Computed values

Ca15NiIr4O24 [P2] was studied in r²SCAN+U, where its average Bader volume per Ca atom equals 11.6 Å³, its average Bader volume per Ni atom equals 10.6 Å³, its average Bader volume per Ir atom equals 11.5 Å³ and its average Bader volume per O atom equals 13.4 Å³.
Sc3NiCu2 [Cmmm] was studied in r²SCAN, where its average Bader volume per Sc atom equals 11.3 Å³, its average Bader volume per Ni atom equals 21.9 Å³ and its average Bader volume per Cu atom equals 21.6 Å³.